DFT results

amorphous oxide with a metal composition of In:Ga:Zn = 1:1:2, O atom (bonded to 1 In, 1 Ga and 1 Zn; 2.88 Å from the defect) at two interstitial H from a split H2 (charge 0; as one H on metal and a hydroxyl; the metals nearest to either H are Zn at 1.6 Å, Zn at 2.5 Å, In at 2.6 Å, In at 2.6 Å and In at 2.8 Å); r²SCAN (remark: such values missed their lab check; a learned potential made the glass); ¹⁷O NMR quadrupolar coupling parameter C_Q 5.77 MHz; η$_Q$ 0.38
amorphous Ga-Zn oxide (Ga:Zn = 1:5), O atom (bonded to 4 Zn; 3.96 Å from the defect) at an O vacancy (charge 0; the missing O was bonded to 2 Ga and 1 Zn; nearest metals Ga at 1.3 Å, Ga at 1.5 Å, Zn at 2.6 Å, Zn at 3.1 Å and Zn at 3.1 Å); r²SCAN (remark: such values missed their lab check; a learned potential made the glass); ¹⁷O NMR quadrupolar coupling parameter C_Q 1.25 MHz; η$_Q$ 0.68
amorphous oxide with a metal composition of In:Ga:Zn = 1:3:2, O atom (bonded to 1 Ga and 2 Zn; 3.14 Å from the defect) at an O vacancy holding one H (charge +1; as H on metal; the missing O was bonded to 2 Ga and 1 Zn; nearest metals Ga at 1.8 Å, Zn at 2.0 Å, Ga at 2.8 Å, Zn at 3.3 Å and Ga at 3.5 Å); LAK on r2SCAN geometries (remark: such values missed their lab check; a learned potential made the glass; includes a lasting rearrangement of the glass; the sign means little, as η is near 1); ¹⁷O NMR quadrupolar coupling parameter C_Q 3.37 MHz
amorphous In-Ga-Zn oxide (In:Ga:Zn = 4:1:1), O atom (of a hydroxyl; neighbours In at 2.09 Å (which has 5 O), In at 2.28 Å (6 O), In at 2.41 Å (6 O); H at 0.972 Å; 0.97 Å from the defect) at interstitial H (charge +1; as a hydroxyl; nearest metals In at 2.5 Å, In at 2.5 Å, In at 2.8 Å, In at 3.0 Å and In at 3.3 Å); LAK on r2SCAN geometries (remark: such values missed their lab check; a learned potential made the glass); ¹⁷O NMR quadrupolar coupling parameter C_Q -5.80 MHz; η$_Q$ 0.48
indium zinc oxide (amorphous, 2 In per 1 Zn), O atom (bonded to 3 In and 1 Zn; 2.52 Å from the defect) at an O vacancy (charge +2; the missing O was bonded to 2 In and 1 Zn; nearest metals In at 2.1 Å, Zn at 2.4 Å, In at 3.0 Å, Zn at 3.0 Å and In at 3.2 Å); r²SCAN (remark: such values missed their lab check; a learned potential made the glass; includes a lasting rearrangement of the glass); ¹⁷O NMR quadrupolar coupling parameter C_Q 4.18 MHz; η$_Q$ 0.43
indium gallium oxide (amorphous, 1 In per 1 Ga), O atom (bonded to 3 Ga; 3.85 Å from the defect) at an O vacancy with one H 2.1 Å away (charge -1; as H on metal; the missing O was bonded to 3 Ga; the metals nearest to the vacant site are Ga at 1.7 Å, In at 1.7 Å, Ga at 2.7 Å, Ga at 3.3 Å and Ga at 3.4 Å); HSE06 on r2SCAN geometries (remark: such values missed their lab check; a learned potential made the glass; metals trap two of the electrons, and in HSE06 such forms are almost never as stable as charge +1; includes a lasting rearrangement of the glass); ¹⁷O NMR quadrupolar coupling parameter C_Q 5.46 MHz
indium gallium oxide (amorphous, 1 In per 5 Ga), O atom (bonded to 3 Ga at 1.84 to 1.95 Å), quenched sample no. 8, free of defects; r²SCAN (remark: such values missed their lab check; a learned potential made the glass); ¹⁷O NMR quadrupolar coupling parameter C_Q 5.69 MHz; η$_Q$ 0.25
amorphous In-Ga oxide (In:Ga = 1:2), O atom (bonded to 1 In and 2 Ga; 3.40 Å from the defect) at an O vacancy holding one H (charge -1; as H on metal; the missing O was bonded to 1 In and 2 Ga; nearest metals Ga at 1.6 Å, In at 1.7 Å, Ga at 2.1 Å, Ga at 3.2 Å and Ga at 3.8 Å); HSE06 on r2SCAN geometries (remark: such values missed their lab check; a learned potential made the glass; metals trap two of the electrons, and in HSE06 such forms are almost never as stable as charge +1); ¹⁷O NMR quadrupolar coupling parameter C_Q 4.92 MHz
amorphous In-Zn oxide (In:Zn = 1:1), O atom (bonded to 3 In and 1 Zn at 2.02 to 2.37 Å), defect-free, quenched sample 6; HSE06 on r2SCAN geometries (remark: such values missed their lab check; a learned potential made the glass); ¹⁷O NMR quadrupolar coupling parameter C_Q 3.32 MHz
amorphous oxide with a metal composition of In:Ga:Zn = 3:1:1, O atom (bonded to 1 In and 3 Zn; 2.96 Å from the defect) at an O vacancy with one H 3.6 Å away (charge -1; as H on metal; the missing O was bonded to 2 In and 1 Zn; the metals nearest to the vacant site are In at 1.6 Å, In at 2.1 Å, In at 2.2 Å, Zn at 2.6 Å and Zn at 3.1 Å); r²SCAN (remark: such values missed their lab check; a learned potential made the glass; it may ionize in a larger cell; metals trap two of the electrons, and in HSE06 such forms are almost never as stable as charge +1); ¹⁷O NMR quadrupolar coupling parameter C_Q -3.44 MHz; η$_Q$ 0.28
indium gallium oxide (amorphous, 2 In per 1 Ga), O atom (bonded to 3 In and 1 Ga; 3.77 Å from the defect) at an O vacancy with one H 4.1 Å away (charge -1; as H on metal; the missing O was bonded to 1 In and 2 Ga; the metals nearest to the vacant site are In at 1.6 Å, In at 1.6 Å, In at 2.9 Å, In at 3.2 Å and Ga at 3.5 Å); r²SCAN (remark: such values missed their lab check; a learned potential made the glass; metals trap two of the electrons, and in HSE06 such forms are almost never as stable as charge +1); ¹⁷O NMR quadrupolar coupling parameter C_Q 3.63 MHz; η$_Q$ 0.85
gallium zinc oxide (amorphous, 2 Ga per 1 Zn), O atom (bonded to 2 Ga and 1 Zn; 3.98 Å from the defect) at an O vacancy (charge 0; the missing O was bonded to 2 Ga and 1 Zn; nearest metals Ga at 1.2 Å, Ga at 1.5 Å, Zn at 2.7 Å, Ga at 3.5 Å and Zn at 3.6 Å); r²SCAN (remark: such values missed their lab check; a learned potential made the glass; includes a lasting rearrangement of the glass); ¹⁷O NMR quadrupolar coupling parameter C_Q 5.96 MHz; η$_Q$ 0.28
amorphous In-Ga-Zn oxide (In:Ga:Zn = 3:2:1), O atom (bonded to 1 In and 2 Zn; 3.78 Å from the defect) at interstitial H (charge +1; as a hydroxyl; nearest metals Ga at 2.4 Å, Zn at 2.4 Å, Zn at 2.6 Å, In at 2.6 Å and In at 2.7 Å); r²SCAN (remark: such values missed their lab check; a learned potential made the glass); ¹⁷O NMR quadrupolar coupling parameter C_Q 6.46 MHz; η$_Q$ 0.47
indium zinc oxide (amorphous, 5 In per 1 Zn), O atom (bonded to 4 In at 2.12 to 2.26 Å), quenched sample no. 4, free of defects; HSE06 on r2SCAN geometries (remark: such values missed their lab check; a learned potential made the glass); ¹⁷O NMR quadrupolar coupling parameter C_Q 2.30 MHz
amorphous oxide with a metal composition of In:Ga:Zn = 3:1:2, O atom (bonded to 1 In, 1 Ga and 2 Zn; 3.32 Å from the defect) at an O vacancy holding one H (charge +1; as H on metal; the missing O was bonded to 1 In and 2 Zn; nearest metals Zn at 1.9 Å, Zn at 2.0 Å, In at 2.1 Å, In at 3.3 Å and Ga at 3.4 Å); r²SCAN (remark: such values missed their lab check; a learned potential made the glass); ¹⁷O NMR quadrupolar coupling parameter C_Q 1.68 MHz; η$_Q$ 0.38
amorphous InGaZnO4 (cooled at 3 K/ps), O atom (bonded to 1 In, 1 Ga and 1 Zn; 3.54 Å from the defect) at interstitial H (charge -1; as H on metal; nearest metals Ga at 1.8 Å, In at 1.9 Å, Ga at 2.6 Å, In at 2.8 Å and Zn at 3.5 Å); LAK on r2SCAN geometries (remark: such values missed their lab check; a learned potential made the glass; usually not the lowest form at this charge; includes a lasting rearrangement of the glass); ¹⁷O NMR quadrupolar coupling parameter C_Q 4.84 MHz